Crystal & Symmetry & Functional & Remark & Mean electron mass [m_e] \\
\hline
BaLiSeF & P4/nmm & DFT-HSE06 & - & 0.59 \\
Zr$_{3}$TiO$_{8}$ & Pmm2 & TPSS & doubtful & 2.60 \\